{"compound": "BaPoI", "space_group": "P4/nmm", "method": "r2SCAN+rVV10, from the optical spectrum", "ħω_p (Drude) [eV]": 4.56}
{"compound": "CaMg2Au4", "space_group": "I4/mmm", "method": "PBEsol", "ρel-ph (T = 300 K, lowest-resistivity direction) [micro-ohm cm]": 9.19, "resistivity anisotropy ρ_max/ρ_min": 1.34, "phonon-limited electrical resistivity at 77 K from the Ziman formula [micro-ohm cm]": 2.04, "phonon-limited temperature coefficient of resistivity α (300 K) [% per K]": 0.35, "Drude scattering time τ at 300 K [fs]": 16.1, "DFT-PBEsol intraband plasma frequency [eV]": 5.50}
{"compound": "Zr3Te4", "space_group": "Pm", "method": "r2SCAN+D4", "magnetization M [Bohr magnetons per atom]": 0.00}
{"compound": "LuRhH3", "space_group": "Pm-3m", "method": "r2SCAN", "volumetric mass density [g/cc]": 10.00, "cohesive energy (E_coh) [eV atom⁻¹]": 3.91, "total DOS at the Fermi energy [per eV per atom]": 0.25}
{"compound": "NaNdO2", "space_group": "I41/amd", "method": "r2SCAN", "remark": "4f levels left out", "calculated VBM–CBM gap [eV]": 4.08}
{"compound": "ZrAuGa", "space_group": "F-43m", "method": "r2SCAN", "atomic volume [Å^3/atom]": 20.5}
{"compound": "YAu2Al2", "space_group": "I4/mmm", "system": "element: Au", "method": "PBEsol, harmonic", "DFT-PBEsol per-axis ⟨u²⟩^(1/2) of Au at T = 298 K [Å]": 0.097}
{"compound": "AcTaSiO6", "space_group": "P312", "method": "r2SCAN", "static k value": 18.3}